Simulation summary

| Compound | Space group | Case | Theory | Remark | Result |
|---|---|---|---|---|---|
| Nb2CN | Cmc21 | neutral N vacancy, 32-atom cell | PBEsol | - | near-Fermi-level density of states (DOS, window half-width ≈ 0.4 eV) 0.500 states/eV per atom |
| HfUN2 | P4/mmm | - | LDA | - | near-Fermi-level density of states (DOS, window half-width ≈ 0.4 eV) 0.866 states/eV per atom; G_VRH 138.2 GPa; aggregate Young's modulus Y (VRH) 356.1 GPa; ΔE_mix vs. Fm-3m UN and Fm-3m HfN -16.37 meV/atom; Poisson's ratio (Voigt–Reuss–Hill average) 0.288; longitudinal sound speed in the polycrystalline material 5.587 km/s |
| Ti₃W | Cmcm, #63 | - | r2SCAN+rVV10 | - | near-Fermi-level density of states (DOS, window half-width ≈ 0.4 eV) 1.410 states/eV per atom |
| Pd₄Cu₃Sn₂ | C2/m, #12 | - | r2SCAN+D3(BJ)-ATM | - | near-Fermi-level density of states (DOS, window half-width ≈ 0.4 eV) 0.317 states/eV per atom |
| ThCr2Si2-type BaRu₂As₂ | I4/mmm, #139 | chromium substituting for ruthenium (CrRu), 25% Cr-doped | PBEsol | - | near-Fermi-level density of states (DOS, window half-width ≈ 0.4 eV) 0.685 states/eV per atom; spin polarisation in the vicinity of the Fermi level -28.94 %; net spin magnetization integrated over the cell 2.13 Bohr magnetons; maximum site-projected spin moment 2.190 Bohr magnetons |
| IrGaAl₄ | Fddd, #70 | iron substituting for iridium (FeIr), site fraction 1/4 | PBEsol | - | near-Fermi-level density of states (DOS, window half-width ≈ 0.4 eV) 0.395 states/eV per atom |
| tungsten | Pm-3n, #223 | substitutional hafnium dopant (HfW) (12-fold site), site fraction 1/32 | r2SCAN+rVV10 | - | near-Fermi-level density of states (DOS, window half-width ≈ 0.4 eV) 0.437 states/eV per atom |
| PdAg₈ | I4/mmm, #139 | neutral silver self-interstitial (Agᵢ), supercell size: 27 atoms | HSE06 | doubtful | near-Fermi-level density of states (DOS, window half-width ≈ 0.4 eV) 0.182 states/eV per atom |
| TiMoS2Se2 | P3m1 | Br substituting for S (next to 3 Ti), 1 in 8 | LDA | - | near-Fermi-level density of states (DOS, window half-width ≈ 0.4 eV) 0.336 states/eV per atom |
| TaNbMo2C2 | P3m1 | - | BLYP | - | near-Fermi-level density of states (DOS, window half-width ≈ 0.4 eV) 0.401 states/eV per atom |
| V₃P | Pm-3n, #223 | neutral vanadium monovacancy (v_V), supercell size: 32 atoms | PBEsol | doubtful: the average over energy may be far from the value at the Fermi level itself, and can even change the other way | near-Fermi-level density of states (DOS, window half-width ≈ 0.4 eV) 0.750 states/eV per atom |
| K₂Sc₂Bi₂Se | I4/mmm, #139 | neutral selenium monovacancy (VSe), supercell size: 35 atoms | r2SCAN | - | near-Fermi-level density of states (DOS, window half-width ≈ 0.4 eV) 0.285 states/eV per atom |
| body-centered cubic niobium | - | - | HSE06 | - | near-Fermi-level density of states (DOS, window half-width ≈ 0.4 eV) 1.220 states/eV per atom |
| Sc₃PtAu₂In₃ | P31m, #157 | zinc substituting for indium (ZnIn), site fraction 1/9 | MS-PBEl | - | near-Fermi-level density of states (DOS, window half-width ≈ 0.4 eV) 0.488 states/eV per atom |
| RuRh₆Pd | P4/mmm, #123 | neutral rhodium monovacancy (VRh) (next to 2 Pd, 8 Rh and 2 Ru), supercell size: 32 atoms | LDA | - | near-Fermi-level density of states (DOS, window half-width ≈ 0.4 eV) 1.290 states/eV per atom |
| MgYAu₂Zn₂ | P-3m1, #164 | gallium substituting for zinc (GaZn), site fraction 1/12 | HSE06 | - | near-Fermi-level density of states (DOS, window half-width ≈ 0.4 eV) 0.379 states/eV per atom |